{"compound": "hexagonal WN", "space_group": "P-6m2, #187", "method": "LDA", "N(E) within ~0.2 eV of EF [states/eV per atom]": 0.479, "⟨vF⟩ [10⁵ m/s]": 7.486}
{"compound": "rhombohedral BaHfO₂ (11-20)", "space_group": "R3m, #160", "system": "d_slab = 3.7 Å", "method": "LDA", "remark": "doubtful", "N(E) within ~0.2 eV of EF [states/eV per atom]": 0.448}
{"compound": "orthorhombic AuCuSn₈ (010)", "space_group": "C222, #21", "system": "d_slab = 18.3 Å", "method": "r2SCAN", "remark": "doubtful", "N(E) within ~0.2 eV of EF [states/eV per atom]": 0.470}
{"compound": "CeNiAs", "space_group": "P63/mmc", "system": "(11-20) surface, 8.1 Å film", "method": "PBEsol", "remark": "doubtful", "N(E) within ~0.2 eV of EF [states/eV per atom]": 1.971, "spin polarisation near the Fermi level [%]": 68.59}
{"compound": "tetragonal WSi₂", "space_group": "I4/mmm, #139", "method": "PW91", "N(E) within ~0.2 eV of EF [states/eV per atom]": 0.088}
{"compound": "monoclinic WReS₄", "space_group": "Cm, #8", "system": "two-dimensional structure, 1-layer", "method": "PBE+D3(BJ)", "N(E) within ~0.2 eV of EF [states/eV per atom]": 0.485}
{"compound": "C40 TaSi2", "space_group": "P6222", "method": "PBE", "N(E) within ~0.2 eV of EF [states/eV per atom]": 0.368}
{"compound": "orthorhombic Al₂Cu (001)", "space_group": "Immm, #71", "system": "d_slab = 12.4 Å", "method": "r2SCAN+D3(BJ)", "N(E) within ~0.2 eV of EF [states/eV per atom]": 0.294}